First-principles data

Br4CuLi2 in C2/m / DFT (r2SCAN) / magnetization M 0.00 μB/atom
CaS4Y2 in I-42d / DFT (r2SCAN) / magnetization M 0.00 μB/atom
KAgNpS3 in Cmcm / DFT (r2SCAN) / magnetization M 0.50 μB/atom
Rb3Sb7 in R3c / r²SCAN+rVV10 / magnetization M 0.00 μB/atom